DFT results

[DFT-PBEsol] HgCu3NiCo3 (P-6m2, No. 187): formation energy = 0.2 eV per atom